DFT results

Compound & System & Functional & Remark & Zn 1s XPS binding energy shift (initial-state approximation) referenced to the mean of all Zn sites in the defect-free film [eV] & Initial-state Zn 1s core-level binding energy shift relative to the same atom in the defect-free structure [eV] \\
\hline
a-InGaZnO$_{4}$ (cooling rate 3 K/ps) & Zn atom (bonded to 4 O and 1 H; to 4 O without the defect; 1.94 Å from the defect) at interstitial H (charge -1; as H on metal; nearest metals In at 1.8 Å, Zn at 1.9 Å, Zn at 2.1 Å, Zn at 2.3 Å and In at 3.2 Å) & r2SCAN & not checked against measurements; a learned potential made the glass; usually not the lowest form at this charge; includes a lasting rearrangement of the glass; without the cell's charged background, about 0.2 eV higher per unit of positive charge; with the core hole its sign may differ & 0.36 & 0.39 \\